{"formula": "α-cristobalite SiO2(101) with a single-silanol density of 4.9 nm⁻²", "case": "band of the Si-O stretch of OH bonded to Si (mixed with the motion of the slab's own bonds; one mode per cell) at the reacting site after the step O-H* + InMe3 → O-InMe2* + CH4, 1.6 nm² supercell", "xc": "r2SCAN+rVV10", "remark": "not checked against measurements; the product may have lower forms", "infrared intensity (per cell, field normal to the surface) [km/mol]": 54}
{"formula": "clean Si(111)-2×2 with adatoms", "case": "band of the rock of SiH3 bonded to Si (4 modes per cell) at the reacting site after the step Si2H6(g) → SiH3* + SiH3* (at an adatom and the nearest rest atom (bare Si and bare Si)), 1.5 nm² supercell", "xc": "rev-vdW-DF2", "remark": "not checked against measurements; the product may have lower forms", "infrared intensity (per cell, field normal to the surface) [km/mol]": 0.1}